DFT results

AuCu4Zn4 [I4/mmm] by r2SCAN => formation energy -0.10 eV/atom
ilmenite-type CdGeO3 by SCAN (remark: doubtful: it includes the strain energy of another functional's geometry) => formation energy -1.66 eV/atom
ordered Y4BiTe0.5S2.5 [Immm] by r2SCAN => formation energy -1.77 eV/atom
ordered Ga0.4Al0.6P0.2Sb0.4As0.4 [C2] by HSE06 => formation energy -0.43 eV/atom
RuCuO4 [P21/c] by r2SCAN => formation energy -0.83 eV/atom
Sc5Co4Pd [P4/mmm] by r2SCAN => formation energy -0.39 eV/atom
CaMgW2O8 [I-4] by HSE06 => formation energy -2.48 eV/atom
Na3Ba2SrAsSb2 [Amm2] by PET-MAD-S 1.6 (machine-learned potential) => formation energy -1.07 eV/atom
Ba2SrZn [P4mm] by MACE-MPA-0 (machine-learned potential) => formation energy -0.08 eV/atom
LuLi2Ag3 [P-3m1] by PET-OMAD-S (machine-learned potential) => formation energy -0.17 eV/atom
LaY3Hf4O14 [R-3m] by r2SCAN => formation energy -3.94 eV/atom
Sc4Ru3Fe [I4/mmm] by HSE06 (remark: doubtful: it includes the strain energy of another functional's geometry) => formation energy -0.58 eV/atom
ScGeSe3 [Cmc21] by vdW-DF-C09 => formation energy -1.00 eV/atom
LaZn2GaGe [Imm2] by r2SCAN+SOC => formation energy -0.53 eV/atom
TiMo2S6 [Cm], free-standing 2D crystal, 1 layer by r2SCAN+D3(BJ) => formation energy -1.05 eV/atom
Pd2AuCu2 [Cmcm] by r2SCAN+D3(BJ) => formation energy -0.13 eV/atom
delafossite ScAgO2 [R-3m] by PBEsol => formation energy -2.32 eV/atom
ordered TaSe4I0.5Cl0.5 [P1] by r2SCAN+D3(BJ) => formation energy -0.59 eV/atom
GdAgSi [P-62m] by MACE-MPA-0 (machine-learned potential) => formation energy -0.58 eV/atom
ScCo2Al [Pm-3m] by HSE06 => formation energy -0.30 eV/atom
Ga2Al6N7P [P3m1] by HSE06 => formation energy -1.09 eV/atom
HfTaS3Se [Pm], free-standing 2D crystal, 1 layer by rVV10 => formation energy -1.19 eV/atom
Au2SiTe4 [I-42m] by PBEsol => formation energy 0.02 eV/atom
TiVO4 [C2/m] by PBEsol => formation energy -2.76 eV/atom